Compound  System  Functional  Remark  Result
zinc-blende SiC (3C, F-43m) with 6.25% Te substitution on the C sublattice (3.0×10²¹ dopants/cm³)  periodic dopants in the neutral charge state, lattice vectors of the r2SCAN-relaxed undoped host, spin-orbit effects omitted  r2SCAN meta-GGA  not checked against measurements  unfolded spectral weight at the Fermi level 68 %; Te-derived fraction of the band at the Fermi level E_F 7.6 %; fraction of the band on the replaced host atom prior to doping, at the Fermi surface 1.3 %
heavily indium-doped silicon (Fd-3m, 3.12% of sites substituted, 1.5×10²¹ cm⁻³)  periodic dopants in the neutral charge state, lattice vectors of the r2SCAN-relaxed undoped host, spin-orbit effects omitted  LAK on r2SCAN geometries  not checked against measurements  unfolded spectral weight at the Fermi level 60 %; In-derived fraction of the band at the Fermi level E_F 15 %; fraction of the band on the replaced host atom prior to doping, at the Fermi surface 3.1 %
heavily Ga-doped 4H-SiC (P6_3mc) with 2.78% substitution on the Si sublattice (1.3×10²¹ cm⁻³)  neutral dopant in a periodic supercell, hexagonal site with 4 C neighbors, undoped r2SCAN lattice parameters, 3m site symmetry, without SOC  LAK on r2SCAN geometries  not checked against measurements; another form is close in energy, and other methods may prefer it  unfolded spectral weight at the Fermi level 66 %; Ga-derived fraction of the band at the Fermi level E_F 7.7 %; fraction of the band on the replaced host atom prior to doping, at the Fermi surface 0.7 %
SnO2 (P42/mnm) heavily doped with As to 1.7×10²¹ cm⁻³ (6.25% substitution of Sn)  periodic dopants in the neutral charge state, lattice vectors of the r2SCAN-relaxed undoped host, spin-orbit effects omitted  LAK on r2SCAN geometries  not checked against measurements  unfolded spectral weight at the Fermi level 55 %; As-derived fraction of the band at the Fermi level E_F 21 %; fraction of the band on the replaced host atom prior to doping, at the Fermi surface 3.4 %
Si (Fd-3m) with In on 1.85% of the Si sites (9.2×10²⁰ cm⁻³)  periodic array of neutral dopants, at the undoped r2SCAN lattice, no spin-orbit coupling  TASK on r2SCAN geometries  not checked against measurements  unfolded spectral weight at the Fermi level 69 %; In-derived fraction of the band at the Fermi level E_F 13 %; fraction of the band on the replaced host atom prior to doping, at the Fermi surface 1.9 %
Ge (Fd-3m) doped with 0.781 at.% substitutional P (3.4×10²⁰ cm⁻³)  periodic dopants in the neutral charge state, undoped r2SCAN lattice vectors, spin-orbit effects omitted, bottom of the conduction band taken at L  HSE06 on r2SCAN geometries  not checked against measurements  unfolded spectral weight at the Fermi level 67 %; P-derived fraction of the band at the Fermi level E_F 5.7 %; fraction of the band on the replaced host atom prior to doping, at the Fermi surface 0.8 %
SnO2 (P42/mnm) heavily doped with H to 1.7×10²¹ cm⁻³ (3.12% substitution of O)  periodic dopants in the neutral charge state, lattice vectors of the r2SCAN-relaxed undoped host, spin-orbit effects omitted  r2SCAN meta-GGA  not checked against measurements  unfolded spectral weight at the Fermi level 68 %; H-derived fraction of the band at the Fermi level E_F 0.8 %; fraction of the band on the replaced host atom prior to doping, at the Fermi surface 1.5 %
Si (Fd-3m) doped with 1.56 at.% substitutional Te (7.7×10²⁰ cm⁻³)  periodic dopants in the neutral charge state, lattice vectors of the r2SCAN-relaxed undoped host, spin-orbit effects omitted  r2SCAN meta-GGA  not checked against measurements; the band is ill-defined at some k-points  unfolded spectral weight at the Fermi level 63 %; Te-derived fraction of the band at the Fermi level E_F 11 %; fraction of the band on the replaced host atom prior to doping, at the Fermi surface 1.6 %
heavily tellurium-doped silicon (Fd-3m, 3.12% of sites substituted, 1.5×10²¹ cm⁻³)  periodic dopants in the neutral charge state, lattice vectors of the r2SCAN-relaxed undoped host, spin-orbit effects omitted  LAK on r2SCAN geometries  not checked against measurements  unfolded spectral weight at the Fermi level 61 %; Te-derived fraction of the band at the Fermi level E_F 15 %; fraction of the band on the replaced host atom prior to doping, at the Fermi surface 3.1 %
R3m-phase InGaZnO4 doped on the Ga site at W/(W + Ga) = 11.1 at.% (1.4×10²¹ W atoms/cm³)  Ga and Zn ordered into separate layers, periodic C_1h impurity centers in the neutral charge state, lattice vectors from r2SCAN before doping, SOC off  TASK on r2SCAN geometries  not checked against measurements; another form is close in energy, and other methods may prefer it  unfolded spectral weight at the Fermi level 73 %; W-derived fraction of the band at the Fermi level E_F 14 %; fraction of the band on the replaced host atom prior to doping, at the Fermi surface 2.1 %
bulk GaN (P63mc) in which zinc occupies 2.78% of the gallium positions (impurity density 1.2×10²¹ cm⁻³)  periodic dopants in the neutral charge state, lattice vectors of the r2SCAN-relaxed undoped host, spin-orbit effects omitted  TASK on r2SCAN geometries  not checked against measurements  unfolded spectral weight at the Fermi level 64 %; Zn-derived fraction of the band at the Fermi level E_F 8.4 %; fraction of the band on the replaced host atom prior to doping, at the Fermi surface 0.6 %
zinc-blende SiC (3C, F-43m) with 3.12% Te substitution on the C sublattice (1.5×10²¹ dopants/cm³)  periodic dopants in the neutral charge state, lattice vectors of the r2SCAN-relaxed undoped host, spin-orbit effects omitted  HSE06 on r2SCAN geometries  not checked against measurements  unfolded spectral weight at the Fermi level 56 %; Te-derived fraction of the band at the Fermi level E_F 5.6 %; fraction of the band on the replaced host atom prior to doping, at the Fermi surface 0.9 %